Simulation summary

KYS<sub>2</sub> (R-3m), uniaxially strained by +0.5% along [11-20] by DFT (r2SCAN) (remark: doubtful) -> conduction-band effective mass 0.58 m0
TiSi<sub>4</sub>C<sub>5</sub> (Imm2) by rSCAN (remark: doubtful: it includes the strain energy of another functional's geometry) -> enthalpy of formation -0.28 eV/atom
Cs2PdI2F4 (No. 12), uniaxial [010] strain of +0.5% by DFT-PBE (remark: doubtful) -> direction-averaged hole mass m<sub>h</sub> (harmonic mean) 0.222 m0
BaPbSn<sub>2</sub>O<sub>6</sub> (P4/mmm) by MACE-MPA-0 (machine-learned potential) -> atomic volume 14.3 Å³ per atom
FeCoPt (C2/m), (100)-plane biaxial strain: +1% by DFT-PBEsol -> theoretical electronic band gap 0.00 eV
ordered KTa<sub>0.5</sub>Nb<sub>0.5</sub>O<sub>3</sub> (P4/mmm) by PET-MAD-S 1.6 (machine-learned potential) -> atomic volume 12.8 Å³ per atom
Nb2S3Se (P3m1), at 1.5 GPa by r2SCAN+D3(BJ) -> atomic volume 19.5 Å³ per atom
HfTiSi4N8 (Pm) by DFT-PBE -> theoretical min. direct gap 2.231 eV
LiMgPdHg (F-43m) by PET-OMat-S (machine-learned potential) -> enthalpy of formation -0.45 eV/atom
ordered Sc<sub>0.5</sub>Ga<sub>0.5</sub>N (P4/mmm) by optB88-vdW -> atomic volume 10.7 Å³ per atom
Pb2HfTiO6 (P4mm), +3% biaxial strain in the (001) plane, other dimensions held by DFT (LDA) -> average nearest-neighbor distance ⟨d<sub>NN</sub>⟩ 2.055 Å, shortest center-to-vertex distance in the O coordination polyhedron 1.752 Å, maximum first-shell O–neighbour separation r<sub>max</sub> 2.158 Å
TiCrN2 (P-3m1), +0.5% biaxial strain in the (0001) plane by DFT-PBEsol -> atomic volume 8.9 Å³ per atom
zinc-blende GaN, uniaxially strained by +2.25% along [001] by DFT (LDA) -> conduction-band effective mass 0.14 m0; vs experiment: unstrained GaN (zincblende, F-43m): electron mass 0.15 m_e
ZnTiO<sub>3</sub> (Pm-3m), at a pressure of 8 GPa by DFT-PBEsol -> lowest zone-center optical phonon frequency (negative if imaginary) -360.2 cm^-1
RbC<sub>8</sub> (P6/mmm), (0001)-plane biaxial strain: -2% by DFT-PBEsol -> atomic volume 12.9 Å³ per atom
L12 LaPd3 (Pm-3m), -1% biaxial strain in the (001) plane by LDA (VWN) (remark: doubtful) -> density of electronic states g(E) within roughly 0.2 eV on either side of the Fermi level 0.237 states/eV per atom
Sr2PtTeO6 (I4/m) by hybrid DFT (HSE06) -> theoretical min. direct gap 0.546 eV
ZnSiO<sub>3</sub> (C2/m), uniaxially strained by -1.5% along [010] by AM05 -> theoretical electronic band gap 2.88 eV
ordered ZrSSe<sub>0.5</sub>Te<sub>0.5</sub>, 2D sheet, under an in-plane biaxial strain of +3% by PET-MAD-S 1.6 (machine-learned potential) -> strain energy 18.46 meV per atom, average in-plane stress σ<sub>2D</sub> (+ tensile, − compressive) 2.238 N/m
Ge<sub>5</sub>Si<sub>2</sub>C (P3m1), uniaxially strained by -1.5% along [11-20] by DFT-PBEsol -> strain energy 1.997 meV per atom, applied uniaxial stress (σ > 0 for tension) -2.125 GPa
Cd2SeTe (P-4m2) by Stillinger-Weber (force field) -> polycrystalline shear modulus in the Voigt-Reuss-Hill approximation 24.34 GPa, Young's modulus (Voigt–Reuss–Hill average) 62.36 GPa, elastic modulus C<sub>11</sub> 80.80 GPa, elastic modulus C<sub>12</sub> 25.85 GPa, elastic modulus C<sub>13</sub> 34.90 GPa, elastic modulus C<sub>33</sub> 73.94 GPa
Co3NiSi4 (R3), +2.4% uniaxial strain along [0001] by AM05 -> theoretical electronic band gap 0.00 eV
WS<sub>2</sub>, 2D sheet, uniaxially strained in-plane by +0.5%, normal to a shortest lattice vector by DFT-PBEsol (remark: without LO-TO splitting) -> highest Γ-point phonon frequency 437 cm^-1
LaIr3 (R-3m), +1.6% biaxial strain in the (0001) plane by DFT-PBEsol -> strain perpendicular to the (0001) plane -1.163 %